tetragonal LaCoSb2 [P4/nmm], elements: Co and Sb; r2SCAN+rVV10 (remark: another defect is cheaper); energy cost of the most favourable interchange of one cobalt atom and one antimony atom 3.59 eV